NH/TiN(111) (1 ML, bulk-continuation N sites), Zr atom (bonded to 4 Cl, and to 3 N of the surface) of intact adsorbed ZrCl4, adsorbed at an areal density of 1.08/nm² / r²SCAN+rVV10 (remark: an idealized termination) / shortest Zr–Cl bond length 2.48 angstrom / longest Zr–Cl bond length 2.51 angstrom / shortest Zr–N bond length to the surface 2.31 angstrom / distance from Zr to the farthest surface N atom bonded to it 2.70 angstrom / height relative to the topmost heavy atom of the surface before adsorption 1.8 angstrom
bare β-Ga2O3(010), Zr atom (in Cl3Zr; bonded to 3 Cl, and to 3 O of the surface) of reacted ZrCl4 (split into Cl3Zr (on Ga and O) and Cl (on Ga)), coverage 0.73 per nm² / r²SCAN+rVV10 (remark: the surface is metastable, as it has a lower form; other products may be lower) / shortest Zr–Cl bond length 2.38 angstrom / longest Zr–Cl bond length 2.67 angstrom / shortest Zr–O bond length to the surface 1.94 angstrom / distance from Zr to the farthest surface O atom bonded to it 2.24 angstrom / height relative to the topmost heavy atom of the surface before adsorption 1.6 angstrom